Q: What does MS-PBEl give for Au4In7Pd (P-43m)?
A: The density of states within about 0.4 eV of the Fermi level is 0.403 states/eV per atom.

Q: What does DFT-r2SCAN give for Al$_{2}$ZnHf (No. 139)?
A: The calculated band gap is 0.0 eV.

Q: What does DFT-r2SCAN give for Nb2MoRu4Ir (P4/mmm)?
A: The density of states within about 0.2 eV of the Fermi level is 1.019 states/eV per atom.

Task: estimate the PET-OMAD-S (machine-learned potential) result for Ga$_{2}$Mg (No. 227).
Answer: longitudinal speed of sound in a polycrystal 3.622 km/s, transverse speed of sound in a polycrystal 1.427 km/s and elastic Debye temperature 181.6 K

Task: estimate the PET-OMAD-S (machine-learned potential) result for CaMg$_{3}$ (No. 221).
Answer: shear modulus (Hill average) 16.66 GPa, Young's modulus (Hill average) 42.02 GPa, elastic constant C11 40.25 GPa, elastic constant C12 23.82 GPa, elastic constant C44 26.66 GPa and Poisson's ratio (Hill average) 0.261

Task: estimate the DFT-PBEsol result for Mg$_{2}$SrP$_{2}$ (No. 164) (uniaxially strained by +1.6% along [0001]).
Answer: energy relative to the unstrained cell 1.587 meV/atom and uniaxial stress, positive in tension 1.432 GPa

Task: estimate the DFT-r2SCAN result for NbTaBaO$_{6}$ (No. 8) (uniaxially strained by +0.75% along [001]).
Answer: energy relative to the unstrained cell 0.339 meV/atom and uniaxial stress, positive in tension 0.909 GPa

Q: What does r2SCAN0 give for Li$_{2}$CsTeBr (No. 107)?
A: The calculated smallest direct gap is 4.559 eV.